First-principles data

[DFT-r2SCAN] AlEuH₅ (P2₁2₁2₁, #19): H 1s orbital occupancy per atom = 1.2, barycentre of the filled part of the H 1s band referenced to the valence band edge E_v = -5.32 eV
[DFT-r2SCAN] HfMg₃Zr₃ (P6₃/m, #176): Hf 5d orbital occupancy per atom = 3.1, Hf 5d-band center vs. E_F (occupied states) = -1.37 eV, Zr 4d orbital occupancy per atom = 3.4, Zr 4d-band center vs. E_F (occupied states) = -1.27 eV
[DFT-r2SCAN] HfFeGe2 (Pbam): Hf 5d orbital occupancy per atom = 3.2, Hf 5d-band center vs. E_F (occupied states) = -2.92 eV, Fe 3d orbital occupancy per atom = 6.8, Fe 3d-band center vs. E_F (occupied states) = -2.64 eV, Ge 4s orbital occupancy per atom = 1.4, Ge 4s-band center vs. E_F (occupied states) = -9.22 eV
[DFT-r2SCAN] As₂BaTa₂ (I4/mmm, #139): As 4p orbital occupancy per atom = 4.0, As 4p-band center vs. E_F (occupied states) = -3.42 eV
[r²SCAN+rVV10] Rb3Tl3CdBr8 (R-3m): Rb 4p orbital occupancy per atom = 6.0, barycentre of the filled part of the Rb 4p band referenced to the valence band edge E_v = -9.51 eV, Tl 6s orbital occupancy per atom = 2.0, barycentre of the filled part of the Tl 6s band referenced to the valence band edge E_v = -3.27 eV, Tl 6p orbital occupancy per atom = 0.8, Cd 4d orbital occupancy per atom = 10
[DFT-r2SCAN] Cu₅NbPd₄ (P-1, #2): Nb 4d orbital occupancy per atom = 4.2, Nb 4d-band center vs. E_F (occupied states) = -3.23 eV, Pd 4d orbital occupancy per atom = 9.3, Pd 4d-band center vs. E_F (occupied states) = -3.41 eV, Cu 3d orbital occupancy per atom = 9.7, Cu 3d-band center vs. E_F (occupied states) = -2.71 eV
[DFT-r2SCAN] Al₃GeSr (I4mm, #107): Al 3p orbital occupancy per atom = 2.2, Al 3p-band center vs. E_F (occupied states) = -3.73 eV, Ge 4s orbital occupancy per atom = 1.4, Ge 4s-band center vs. E_F (occupied states) = -9.08 eV, Ge 4p orbital occupancy per atom = 3.2, Ge 4p-band center vs. E_F (occupied states) = -3.57 eV
[DFT-r2SCAN] ScMg3Ag4 (P4/mmm): Sc 3d orbital occupancy per atom = 2.0, Sc 3d-band center vs. E_F (occupied states) = -1.80 eV, Ag 4d orbital occupancy per atom = 9.8, Ag 4d-band center vs. E_F (occupied states) = -5.33 eV
[DFT-r2SCAN] Ni₆TaTi (P-6m2, #187): Ti 3d orbital occupancy per atom = 2.9, Ti 3d-band center vs. E_F (occupied states) = -2.86 eV, Ta 5d orbital occupancy per atom = 4.1, Ta 5d-band center vs. E_F (occupied states) = -3.66 eV, Ni 3d orbital occupancy per atom = 8.8, Ni 3d-band center vs. E_F (occupied states) = -2.44 eV
[DFT-r2SCAN] Br₂CdO₂Sr₂ (C2/m, #12): Cd 4d orbital occupancy per atom = 9.9, barycentre of the filled part of the Cd 4d band referenced to the valence band edge E_v = -6.63 eV, O 2p orbital occupancy per atom = 5.3, barycentre of the filled part of the O 2p band referenced to the valence band edge E_v = -0.77 eV, Br 4p orbital occupancy per atom = 5.7, barycentre of the filled part of the Br 4p band referenced to the valence band edge E_v = -1.81 eV
[r²SCAN+rVV10] C₃H₅N₅O₃Zn (Cc, #9): Zn 3d orbital occupancy per atom = 10, barycentre of the filled part of the Zn 3d band referenced to the valence band edge E_v = -4.47 eV, C 2p orbital occupancy per atom = 1.7, barycentre of the filled part of the C 2p band referenced to the valence band edge E_v = -6.30 eV, O 2p orbital occupancy per atom = 4.7, barycentre of the filled part of the O 2p band referenced to the valence band edge E_v = -2.46 eV
[r²SCAN+rVV10] Cl₄O₃Tc₂ (C2/m, #12): Tc 4d orbital occupancy per atom = 4.8, Tc 4d-band center vs. E_F (occupied states) = -4.47 eV, O 2p orbital occupancy per atom = 4.7, O 2p-band center vs. E_F (occupied states) = -5.03 eV, Cl 3p orbital occupancy per atom = 5.3, Cl 3p-band center vs. E_F (occupied states) = -3.07 eV
[r²SCAN+U+rVV10] Br₈CsMn₂Sn (P-3, #147): Sn 5p orbital occupancy per atom = 1.7, Br 4p orbital occupancy per atom = 5.5, barycentre of the filled part of the Br 4p band referenced to the valence band edge E_v = -2.47 eV
[DFT-r2SCAN] Co₂InTi₂ (Cmmm, #65): In 5p orbital occupancy per atom = 2.5, In 5p-band center vs. E_F (occupied states) = -2.88 eV
[DFT-r2SCAN] Al₃C₃Cr₄Ti₂ (C2/c, #15): Ti 3d orbital occupancy per atom = 2.8, Ti 3d-band center vs. E_F (occupied states) = -2.66 eV, Cr 3d orbital occupancy per atom = 5.1, Cr 3d-band center vs. E_F (occupied states) = -2.60 eV, Al 3p orbital occupancy per atom = 2.3, Al 3p-band center vs. E_F (occupied states) = -3.48 eV
[DFT-r2SCAN] Al₃Pd₂Ti₃ (Pmmm, #47): Ti 3d orbital occupancy per atom = 2.9, Ti 3d-band center vs. E_F (occupied states) = -1.68 eV, Pd 4d orbital occupancy per atom = 9.2, Pd 4d-band center vs. E_F (occupied states) = -3.83 eV, Al 3p orbital occupancy per atom = 2.4, Al 3p-band center vs. E_F (occupied states) = -3.14 eV
[DFT-r2SCAN] Sc₅Sn₆Ti₅ (Amm2, #38): Sn 5p orbital occupancy per atom = 3.3, Sn 5p-band center vs. E_F (occupied states) = -2.66 eV
[r²SCAN+rVV10] AsCsCuK (P2₁/m, #11): Cs 5p orbital occupancy per atom = 5.9, barycentre of the filled part of the Cs 5p band referenced to the valence band edge E_v = -10.12 eV, K 3p orbital occupancy per atom = 6.0, barycentre of the filled part of the K 3p band referenced to the valence band edge E_v = -15.11 eV, Cu 3d orbital occupancy per atom = 9.8, barycentre of the filled part of the Cu 3d band referenced to the valence band edge E_v = -2.22 eV
[DFT-r2SCAN] PSi₃Zr₅ (P6₃/mcm, #193): Zr 4d orbital occupancy per atom = 3.2, Zr 4d-band center vs. E_F (occupied states) = -2.19 eV, Si 3p orbital occupancy per atom = 3.0, Si 3p-band center vs. E_F (occupied states) = -2.62 eV, P 3p orbital occupancy per atom = 3.5, P 3p-band center vs. E_F (occupied states) = -4.09 eV
[DFT-r2SCAN] ZrCd (P4/nmm): Zr 4d orbital occupancy per atom = 3.3, Zr 4d-band center vs. E_F (occupied states) = -1.47 eV, Cd 4d orbital occupancy per atom = 10, Cd 4d-band center vs. E_F (occupied states) = -9.22 eV
[r²SCAN+rVV10] CrNbTe₄ (P2/m, #10): Cr 3d orbital occupancy per atom = 5.0, Cr 3d-band center vs. E_F (occupied states) = -2.30 eV, Nb 4d orbital occupancy per atom = 4.2, Nb 4d-band center vs. E_F (occupied states) = -2.89 eV, Te 5s orbital occupancy per atom = 1.8, Te 5s-band center vs. E_F (occupied states) = -11.33 eV
[DFT-r2SCAN] Cs3K2UO6 (C2/m): U 5f orbital occupancy per atom = 2.5, U 5f-band center vs. E_F (occupied states) = -1.51 eV, O 2p orbital occupancy per atom = 4.8, O 2p-band center vs. E_F (occupied states) = -1.47 eV
[r²SCAN+rVV10] Rb3Ce2ThSe6 (C2/m): Rb 4p orbital occupancy per atom = 6.0, Rb 4p-band center vs. E_F (occupied states) = -12.79 eV, Ce 5d orbital occupancy per atom = 1.8, Ce 4f orbital occupancy per atom = 1.3, Ce 4f-band center vs. E_F (occupied states) = -0.88 eV, Th 6d orbital occupancy per atom = 2.4
[DFT-r2SCAN] Au₂ScZr (Pm, #6): Sc 3d orbital occupancy per atom = 1.8, Sc 3d-band center vs. E_F (occupied states) = -2.34 eV, Zr 4d orbital occupancy per atom = 3.1, Zr 4d-band center vs. E_F (occupied states) = -2.40 eV, Au 5d orbital occupancy per atom = 9.5, Au 5d-band center vs. E_F (occupied states) = -5.51 eV